When Mg3AuGa3Ge2 in P-62m is calculated with HSE, the computed energy gap is 0.0 eV.
When Zr2Nb2Cu in I4/mmm is calculated with BLYP, the computed energy gap is 0.0 eV.
We ran BEEF-vdW on RbSnH$_2$ in C2 and found that its computed energy gap is 1.7 eV.
We ran rMGGAC on As$_2$SSe$_2$ in Immm and found that its computed energy gap is 0.0 eV. In the lab, As2SSe2 (amorphous) shows an optical gap of 1.62 eV (298 K, photon energy where absorption coefficient is about 8 cm-1, optical transmission).
We ran MVS on CdHg$_2$S$_3$ in Imm2 and found that its computed energy gap is 1.2 eV.
When ScCu$_3$ in Fm-3m (using the ScZn$_3$ cell parameters) is calculated with r2SCAN+SOC, the computed energy gap is 0.0 eV.
We ran SCAN+rVV10 on Mo$_3$S$_2$SeTe$_3$ in Cm and found that its computed energy gap is 0.8 eV.
When ScAlO$_3$ in Pmn2$_1$ is calculated with DD-PBE0, the computed energy gap is 6.9 eV.